Calculated properties

When CuBe₄ (P-3m1, #164) is calculated with r2SCAN, the formation energy is 0.05 eV/atom.